LuMoN3 in Cmcm, on the lattice of BiMoN3; DFT-HSE06; calculated smallest direct gap: 1.732 eV
Rb2HgSe2 in I4/mmm, on the lattice of K2HgSe2; DFT-HSE06; calculated smallest direct gap: 2.610 eV
Ba2MgSe3 in #71; DFT-HSE06; calculated smallest direct gap: 2.893 eV; median energy of optical transitions: 6.534 eV
ThTeF2 in Pmmn, -0.8% uniaxial strain along [001]; DFT-HSE06; calculated smallest direct gap: 2.127 eV; strain energy: 0.325 meV atom⁻¹; uniaxial tensile stress (negative in compression): -0.671 GPa
Ba2SrTe3 in P-3m1; DFT (LDA); calculated smallest direct gap: 2.003 eV
Cl2Hg in #156; DD-r2SCANH; calculated smallest direct gap: 4.331 eV [experiment: Cl2Hg (Pnma): band gap = 4.4 eV]
NaCl-type BaTe; B3PW91; calculated smallest direct gap: 3.014 eV
ordered Mg0.4Cd0.2Zn0.4Se in #160, +0.5% isotropic strain within the (0001) plane; PBEsol+D3(BJ); calculated smallest direct gap: 1.285 eV
Pb2Se2TeZn in #164; DFT-r2SCAN (remark: doubtful: the gap is so narrow that the bands may be crossed or inverted); calculated smallest direct gap: 0.787 eV
RbSiH2 in C2, -1% biaxial strain in the (100) plane; WC; calculated smallest direct gap: 2.316 eV
N2SrZr in #166, +1.2% isotropic strain within the (0001) plane; r2SCAN0; calculated smallest direct gap: 2.640 eV
PbS4Sn2Zn in #8; HSEsol; calculated smallest direct gap: 1.502 eV; hole effective mass (harmonic mean over directions): 0.430 mₑ; VRH shear modulus G: 18.10 GPa; polycrystalline Young's modulus (Hill): 46.05 GPa; isotropic Poisson ratio (VRH): 0.272; longitudinal wave speed cL in a polycrystal: 3.257 km/s